Simulation summary

* Si(100)-(2×1):H with one H on each dimer atom, etch step (*O)2(*SiH)SiF + HF(g) + H2O(g) → (*O)2SiF2 + *SiH2 + H2O(g) (HF breaking the Si-Si dimer bond, with H2O as the proton's relay; O inserted in two of its back bonds), cell area 1.18 nm²: transition-state theory on ωB97M-V//r2SCAN+rVV10 (remark: r2SCAN+rVV10 missed its lab check on barriers) log10 of the rate constant of crossing the barrier in s⁻¹ (from the adsorbed state, 25 °C) -11.7, log10 of the rate constant of crossing the barrier in s⁻¹ (from the adsorbed state, 250 °C) -2.2, log10 of the rate constant of crossing the barrier in s⁻¹ (from the adsorbed state, 600 °C) 2.8
* α-cristobalite SiO2(101) with 4.9 single silanols per nm², reaction O-H* + NiCp2 → O-Ni(C5H5)* + CpH (first ligand exchange), 1.63 nm² cell: transition-state theory on HSE06-D3(BJ)//r2SCAN+rVV10 (remark: r2SCAN+rVV10 missed its lab check on barriers; the products lie above the transition state) log10 of the rate constant of crossing the barrier in s⁻¹ (from the adsorbed state, 100 °C) 0.6, log10 of the rate constant of crossing the barrier in s⁻¹ (from the adsorbed state, 200 °C) 3.0, log10 of the rate constant of crossing the barrier in s⁻¹ (from the adsorbed state, 300 °C) 4.6, log10 of the rate constant of crossing the barrier in s⁻¹ (from the adsorbed state, 400 °C) 5.7
* H-terminated Si(001)-(2×1), reaction H* + H* → H2(g) (recombinative desorption) at neighbouring atoms of two dimers in one row (Si-H and Ge-H), surface supercell of 2.36 nm²: transition-state theory on RPBE//r2SCAN+rVV10 (remark: r2SCAN+rVV10 missed its lab check on barriers) log10 of the rate constant of crossing the barrier in s⁻¹ (400 °C) 1.2, log10 of the rate constant of crossing the barrier in s⁻¹ (600 °C) 4.2, log10 of the rate constant of crossing the barrier in s⁻¹ (800 °C) 6.1, log10 of the rate constant of crossing the barrier in s⁻¹ (1000 °C) 7.4